{"compound": "Au2BrI", "space_group": "P-421m", "system": "+1% uniaxial strain along [110], other dimensions held", "method": "GW (G0W0 from HSE06)", "calculated band gap [eV]": 2.6}
{"compound": "K2Ag2SeTe", "space_group": "P-6m2, no. 187", "method": "PET-OMAD-S (machine-learned potential)", "lowest zone-center optical phonon frequency (negative if imaginary) [1/cm]": 37.14}
{"compound": "Zr2Fe2Al", "space_group": "Immm, no. 71", "system": "-3% uniaxial strain along [100]", "method": "r2SCAN", "remark": "without LO-TO splitting", "top zone-centre optical mode [1/cm]": 354}
{"compound": "Mg2Zn2S3Te", "space_group": "Amm2, no. 38", "system": "at 2 GPa", "method": "r2SCAN+rVV10", "volume per atom [Å³/atom]": 22}
{"compound": "tetragonal Pt2Si", "method": "rMS-RPBEl", "ρ0λ within the basal plane [10⁻¹⁶ Ω m²]": 17.63, "ρ0 × λ (∥ c) [10⁻¹⁶ Ω m²]": 6.079}
{"compound": "ErCoSi", "space_group": "P4/nmm", "method": "r2SCAN+SOC", "calculated band gap [eV]": 0.0}
{"compound": "Mg2Al2Te4Se", "space_group": "P-3m1", "system": "-0.5% uniaxial strain along [1-100]", "method": "r2SCAN+D3(BJ)", "lowest zone-center optical phonon frequency (negative if imaginary) [1/cm]": 28.51}
{"compound": "Ba2CuAuO4", "space_group": "C2/m, no. 12", "method": "HSE06", "lowest zone-center optical phonon frequency (negative if imaginary) [1/cm]": 41.86}
{"compound": "Ta3NbV2N6", "space_group": "P-6, no. 174", "method": "r2SCAN+SOC", "N(E) within ~0.4 eV of EF [states/eV per atom]": 0.227}
{"compound": "Ce2O2Se", "space_group": "P-3m1, no. 164", "system": "on the lattice of Ce2O2S", "method": "LDA+U", "maximum site-projected spin moment [μ_B]": 0.894}
{"compound": "TaWMoP3", "space_group": "R3, no. 146", "method": "PBEsol+DMFT", "largest screened d-shell local moment in the paramagnetic phase [μ_B]": 0.085, "largest instantaneous d-shell moment m_inst [μ_B]": 1.731, "quasiparticle mass renormalization": 1.038}
{"compound": "CaCoCu2", "space_group": "R3m, no. 160", "method": "r2SCAN", "N(E) within ~0.2 eV of EF [states/eV per atom]": 0.563, "Fermi-surface average of vF [10⁵ m/s]": 4.412, "spin polarisation near the Fermi level [%]": -31.05, "maximum site-projected spin moment [μ_B]": 1.836}